| Formula | Case | Functional | Remark | Gibbs free energy of the reactant complex relative to the separated reactants at 25 °C [kJ/mol] | ΔG of TS1 for Si-F bond formation at 25 °C with respect to the separate reactants [kJ/mol] | Relative Gibbs energy of intermediate 1 (adduct, 25 °C, separated reactants = 0) [kJ/mol] | ΔG(TS2, Si–Si cleavage) vs. separated reactants at 25 °C [kJ/mol] | Free energy of intermediate 2, with the bond cleaved and a new group on the centre, relative to the isolated reactants at 25 °C [kJ/mol] | Gibbs free energy of the third transition state (Si–O bond formation with 2 H transfers) relative to the separated reactants at 25 °C [kJ/mol] |
|---|---|---|---|---|---|---|---|---|---|
| the aqueous cleavage of the Si-Si bond of SiF-Si across the dimer of a nine-atom cage cut from Si(100) and capped with H (a cluster model of silicon) by HF2⁻ | 3 further explicit waters, etchant at 1 mol/L, associative path | r²SCAN-D4/SMD//B3LYP-D4 | this method missed its lab check | 29.7 | 42.2 | 24.2 | 39.4 | 38.6 | 46.4 |